First-principles data

Calculations on the reaction NH3(g) → NH2* + H* (dissociative adsorption; NH2 goes to the Ga atom and H to the N atom) at two top atoms that surface each other across a trough (bare Ga and bare N) on clean (10-10)-oriented GaN surface (1.32 nm² supercell) with ωB97M-V//r2SCAN+rVV10 (remark: not checked against measurements) yield an E_ads before reaction (negative = bound) of -1.62 eV and a ΔE_rxn from the separated reactants to the product of -1.71 eV.
Calculations on gaseous ZnH(vinyl) (name: hydrido(vinyl)zinc) with ωB97X-D3(BJ) yield a Zn–H distance (center to ligand) of 1.538 Å, a Zn–C distance (center to ligand) of 1.929 Å and an angle C-Zn-H of 179 °.
Calculations on the vapor-phase conversion of HfCl4 and SiCl3 into HfCl3 and SiCl4 by an abstraction mechanism with PW6B95-D3(BJ)//ωB97X-D3(BJ) (remark: the same calculation in ωB97M-V missed its lab check on transition metals' reaction enthalpies; strong spin-orbit coupling is left out) yield a 298 K reaction enthalpy of 48.7 kJ/mol.
Calculations on the reaction H* + H* → H2(g) (recombinative desorption) at neighbouring atoms of two dimers in one row (Ge-H and Ge-H) on otherwise clean Ge(001)-2×1, with one B atom as the first atom's partner in its dimer (2.56 nm² cell) with r2SCAN+rVV10 (remark: not checked against measurements) yield a ΔE_rxn (separated products) of 1.09 eV, a surface reaction energy excluding product desorption of 1.05 eV and an E_des (product) of 0.03 eV.
Calculations on the impurity-diffusion jump of one zinc atom into a neighboring rhodium vacancy in Rh (space group Fm-3m, no. 225) (d = 2.69 Å, Δ(x, y, z) = (0, 0.5, 0.5) in fractional coordinates) with RPBE (remark: not checked against measurements) yield an energy barrier Eb of 0.60 eV.
Calculations on the 11 O atoms (those within 4 Å of the defect) at interstitial H (charge -1; as H on metal; nearest metals In at 2.1 Å, In at 2.1 Å, Zn at 2.7 Å, Ga at 2.7 Å and In at 2.7 Å) in non-crystalline InGaZnO4 with r²SCAN (remark: not checked against measurements; a learned potential made the glass; usually not the lowest form at this charge; without the cell's charged background, about 0.2 eV higher per unit of positive charge) yield an average initial-state O 1s core-level binding energy shift relative to the same atoms in the defect-free structure of -0.16 eV.
With TASK on r2SCAN geometries, we obtain for the P42/mnm phase of SnO2 containing 1.7×10²¹ bismuth atoms per cm³ in place of 6.25% of its tin atoms (periodic neutral impurities, r2SCAN lattice of the undoped host, spin-orbit coupling neglected) (remark: not checked against measurements; its carriers are neither clearly free nor bound) a calculated mean energy of the majority-spin Bi s level in the gap (above the valence band edge) of 1.64 eV, a calculated bottom of the majority-spin Bi s level in the gap (above the valence band edge) of 1.22 eV, a calculated top of the majority-spin Bi s level in the gap (above the valence band edge) of 1.76 eV, a filling of the majority-spin Bi s level in the gap of 98 % and a share on Bi of the majority-spin Bi s level in the gap of 32 %.
With ωB97X-D3(BJ), we obtain for the transition state of the gas-phase abstraction SiH2Cl2 + CF3 → SiHCl2 + CHF3 (doublet path) an absolute frequency of the imaginary mode of 1128 cm⁻¹, a net Hirshfeld charge on the first reactant moiety of 0.02 e and a net spin population on the first reactant fragment of 0.37.